Computed values

| formula | symmetry | case | functional | remark | result |
|---|---|---|---|---|---|
| InAl<sub>3</sub>AsBi<sub>3</sub> | Amm2 | - | PBEsol+SOC | without LO-TO splitting | highest phonon wavenumber at q = 0 (without LO–TO splitting) 311 1/cm |
| ordered Ba<sub>0.25</sub>Sr<sub>0.5</sub>Ca<sub>0.25</sub>O | Cmmm | under biaxial strain of -2.4% in the (001) plane | DFT (PBEsol) | - | theoretical direct gap E<sub>g</sub>,dir 2.696 eV |
| Ta<sub>3</sub>Ga | Pm-3n | - | DFT (PBEsol) | - | formation energy -0.1 eV per atom |
| LaInSiGe | P3m1 | - | r2SCAN+SOC | - | formation energy -0.5 eV per atom |
| ordered In<sub>0.4</sub>Ga<sub>0.4</sub>Al<sub>0.2</sub>N | R3m | - | DFT (PBEsol) | without LO-TO splitting | highest phonon wavenumber at q = 0 (without LO–TO splitting) 747 1/cm |
| Ba3Bi2Se6 | R-3m | - | rVV10 | - | lowest zone-center optical phonon frequency (negative if imaginary) 21.79 1/cm |
| Mg<sub>3</sub>BN<sub>3</sub> | P6<sub>3</sub>/mmc | pressure: 12 GPa | DFT-LDA | - | theoretical direct gap E<sub>g</sub>,dir 1.529 eV |
| LiBC | P-6m2 | - | hybrid DFT (HSE06) | - | theoretical electronic band gap 0.0 eV |
| ZnNbCu<sub>4</sub> | F-43m | lattice fixed to that of MgNbCu<sub>4</sub> | DFT (r2SCAN) | - | average nearest-neighbor distance 2.577 Å; mean Zn-site bond distance (CN = 16) 2.890 Å |
| CsPbO<sub>6</sub>I | P312 | - | PBE0+SOC | - | lowest zone-center optical phonon frequency (negative if imaginary) 49.69 1/cm |
| Cu3BiS4 | I-42m | - | DFT (r2SCAN) | - | lowest zone-center optical phonon frequency (negative if imaginary) 69.52 1/cm |
| K<sub>2</sub>Te<sub>5</sub> | C2/m | - | PET-OMAD-S (machine-learned potential) | - | mean atomic volume 36 Å3/atom |